Computed values

- HfNi$_2$Pt$_4$Zr (I4/mmm): hybrid DFT (HSE06) average volume per atom 15.0 Å³ per atom
- AlAsNi (F$\bar{4}$3m): DFT-PBEsol compression modulus 128 GPa